Computed values

r2SCAN+SOC run on RuV2Ta (space group F-43m), point defect v_Ta⁰, supercell of 32 atoms finished: mean density of states in a window of roughly ±0.4 eV centred on EF = 0.863 states/eV per atom
r2SCAN+D3(BJ) run on PH4Br (space group P4/nmm), sheet, 2 layers finished: electron affinity (EA) = 3.35 eV
DFT (LDA) run on Ga4In2Te3Se3 (space group Cm), free-standing 2D crystal, 2 monolayers (remark: doubtful) finished: E_vac − E_VBM = 5.53 eV
DFT-r2SCAN run on Y3Ir2Pd (space group Cmmm) finished: formation energy per atom = -0.92 eV per atom